DFT results

Task: estimate the DFT (r2SCAN) result for Ni3Pt (C2/m).
Answer: energy of formation -0.07 eV per atom

Task: estimate the r²SCAN+rVV10 result for ThIBr (P3m1).
Answer: energy of formation -1.43 eV per atom

Q: What does r²SCAN+rVV10 give for NiV2Te6 (C2/m)?
A: The energy of formation is -0.27 eV per atom.

Task: estimate the DFT (r2SCAN) result for rhombohedral CaAu₂Al intermetallic (R3̄m, #166).
Answer: energy of formation -0.68 eV per atom

Task: estimate the DFT (r2SCAN) result for monoclinic strontium platinum fluoride (SrPtF₅) (C2/c, #15).
Answer: energy of formation -2.58 eV per atom

Task: estimate the DFT (r2SCAN) result for ZrAgZn14 (Amm2).
Answer: energy of formation -0.04 eV per atom

Task: estimate the DFT (r2SCAN) result for orthorhombic ScFe₆Al₆ intermetallic (Immm, #71).
Answer: energy of formation -0.34 eV per atom

Task: estimate the r²SCAN+U result for monoclinic strontium titanium niobium oxide (Sr₂TiNbO₆) (C2/m, #12).
Answer: energy of formation -3.34 eV per atom

Q: What does r²SCAN+rVV10 give for rhombohedral calcium lanthanum selenide (Ca₃La₅Se₈) (R3̄m, #166)?
A: The energy of formation is -2.25 eV per atom.

Q: What does r²SCAN+rVV10 give for monoclinic barium cerium aluminum sulfide (BaCeAlS₄) (P2₁/m, #11)?
A: The energy of formation is -2.08 eV per atom.

Q: What does DFT (r2SCAN) give for rhombohedral Ba₂NiCuIn₆ intermetallic (R3̄m, #166)?
A: The energy of formation is -0.35 eV per atom.

Task: estimate the DFT (r2SCAN) result for cubic americium hafnium oxide (Am₂Hf₂O₇) (Fd3̄m, #227).
Answer: energy of formation -3.60 eV per atom